Simulation summary

With r2SCAN+rVV10, we obtain for C16H26O2S2 (P-1) an electron effective mass m* of 3.00 m_0.